DFT results

At the r2SCAN level, Mn replacing Si at the coincidence heterointerface of the tetragonal polymorph of MoSi2, (110) face, and the Ti-terminated (111) face of TiN (substituting on the most open Si site, one solute atom per 0.71 nm², matched at 4:9 surface cells, rotated by 0.1°, TiN strained by 0.9% and 0.6%) (remark: not checked against measurements; an idealized interface, with no sites tried inside the TiN) shows a segregation energy from a substitutional site in bulk MoSi2 (negative if bound) of -0.32 eV.